First-principles data

Task: estimate the PBEsol result for Laves phase Ti2Ni3Si.
Answer: bulk modulus K 203 GPa

Q: What does r2SCAN give for eta-phase (Nb3Ni2Si)?
A: The bulk modulus K is 199 GPa.

Task: estimate the HSE06 result for thorium titanate in C2/c, No. 15.
Answer: computed lowest direct bandgap 5.06 eV

Task: estimate the r2SCAN result for ScSnO2 in R-3m, No. 166.
Answer: crystallographic density Dx 5.46 g cm⁻³, E_compound − E_competing phases 124 meV/atom, atomisation energy per atom 5.88 eV atom⁻¹ and DOS(EF) 0.10 per eV per atom

Q: What does r2SCAN give for Na3OsO4(OH)2 in P21/m, No. 11?
A: The magnetic moment is 0.00 μ_B/atom.

Q: What does r2SCAN give for GdYAl4 in F-43m, No. 216?
A: The bulk modulus K is 83 GPa.

Q: What does r2SCAN give for IrPSe in P213?
A: The average volume per atom is 16.5 Å^3/atom.

Q: What does DD-RSH-CAM with spin-orbit coupling give for ordered Cd0.2Zn0.8Te0.8Se0.2 in Imm2, No. 44?
A: The computed bandgap is 2.23 eV.

Task: estimate the r2SCAN result for a He interstitial defect (He_i) in NbRhSi in Pnma, No. 62.
Answer: He binding energy (one added atom) -4.07 eV, effective volume of one added helium atom 5.9 Å^3 and difference in total cell magnetic moment (with minus without one interstitial He atom) 0.00 Bohr magnetons

Task: estimate the PBEsol result for ordered Hg0.25Cd0.75Te in P-4m2, No. 115.
Answer: average volume per atom 34.2 Å^3/atom

Task: estimate the r2SCAN+rVV10 result for samarium(III) oxyiodide in P4/nmm, No. 129.
Answer: crystallographic density Dx 6.60 g cm⁻³ and E_compound − E_competing phases -204 meV/atom

Q: What does r2SCAN give for Mg2Cu in Fddd, No. 70?
A: The Cl adsorption energy (r2SCAN) is -2.08 eV.

Q: What does r2SCAN give for BaAu2O4 in I41/a, No. 88?
A: The crystallographic density Dx is 9.19 g cm⁻³, the E_compound − E_competing phases is -227 meV/atom and the atomisation energy per atom is 4.11 eV atom⁻¹.

Q: What does r2SCAN give for magnesium dioxide in Pa-3, No. 205?
A: The crystallographic density Dx is 3.31 g cm⁻³, the E_compound − E_competing phases is 121 meV/atom and the atomisation energy per atom is 4.33 eV atom⁻¹.
Measurements on it find a density of 3.3 g/cm³ and a cohesive energy of 303.6 kcal/mol (single crystal, atomization enthalpy at 298.15 K).

Task: estimate the r2SCAN result for ScMnSi2 in Pbam, No. 55.
Answer: enthalpy of formation -0.59 eV atom⁻¹

Q: What does derived from HSE06, and from the study of self-trapping (r2SCAN, with the carrier's self-interaction removed), with any spin-orbit correction give for tetragonal dizinc titanate?
A: The computed conduction band minimum relative to the small hole polaron level, with any spin-orbit correction to Eg is 2.88 eV.

Q: What does RPA, on RPBE's structures give for MnGaSi(001) surface in I4/mmm, No. 139?
A: The CO adsorption energy E_ads calculated within the random-phase approximation (RPA) is -0.19 eV.

Q: What does r2SCAN+rVV10, against HSE06's band edges give for a C interstitial defect (C_i) in ordered MgSe0.75S0.25 in R3m, No. 160?
A: The donor level below the CBM is 2.43 eV, the energy of the defect's acceptor level (E_VBM = 0) is 3.06 eV and the depth ΔE of the deepest defect level from the closer of Ec and Ev is 1.26 eV.

Q: What does HSE06 give for Cu2HgSiTeS3 in Cm, No. 8?
A: The computed bandgap is 1.21 eV.

Task: estimate the r2SCAN result for BaP2 in P21/c.
Answer: bulk modulus K 38 GPa

Q: What does r2SCAN+rVV10 give for Eu7Er8TaTe16 in R-3m, No. 166?
A: The crystallographic density Dx is 8.06 g cm⁻³, the E_compound − E_competing phases is 141 meV/atom and the DOS(EF) is 0.43 per eV per atom.

Task: estimate the HSE06 result for Tb(CN2)F in Cmcm (remark: 4f levels left out).
Answer: computed bandgap 4.09 eV

Q: What does r2SCAN give for Ni8ZnSi2 in C2/m, No. 12?
A: The crystallographic density Dx is 8.30 g cm⁻³, the E_compound − E_competing phases is 64 meV/atom, the atomisation energy per atom is 4.67 eV atom⁻¹ and the DOS(EF) is 0.60 per eV per atom.

Q: What does derived from HSE06+D3, and from the study of self-trapping (r2SCAN, with the carrier's self-interaction removed), with any spin-orbit correction give for DAG (Dy3Al5O12) (remark: 4f levels left out)?
A: The computed conduction band minimum relative to the small hole polaron level, with any spin-orbit correction to Eg is 4.21 eV.

Q: What does HSE06 give for orthorhombic lanthanum lutetium oxide?
A: The static dielectric constant κ is 32.2.
Experiment gives LaLuO3 (Pnma) a static permittivity of 22 (perovskite, single crystal).

Task: estimate the r2SCAN result for a H interstitial defect (H_i) in NdCu6In6 in Immm, No. 71 (remark: 4f moments left out).
Answer: H binding energy (one added atom) -0.41 eV, effective volume of one added hydrogen atom 4.4 Å^3 and difference in total cell magnetic moment (with minus without one interstitial H atom) 0.00 Bohr magnetons

Q: What does r2SCAN give for SrMn2As2(001) surface in I4/mmm, No. 139?
A: The ionization potential (IP) is 1.81 eV.

Task: estimate the r2SCANh result for CuHg8Zn7O16 in C2/m, No. 12.
Answer: average volume per atom 13.1 Å^3/atom

Task: estimate the r2SCAN+U result for Rb2NiO2 in I4/mmm, No. 139.
Answer: bulk modulus K 30 GPa

Task: estimate the the study of doping limits (r2SCAN, against HSE06's band edges) result for copper silver sulfide in Cmcm, No. 63.
Answer: n-type pinning energy below the CBM 0.57 eV

Q: What does r2SCAN give for Sc3Ir2Ge3(041) surface in Cmcm, No. 63?
A: The workfunction is 3.69 eV.

Q: What does r2SCAN give for HoGa in Cmcm, No. 63?
A: The average volume per atom is 23.3 Å^3/atom.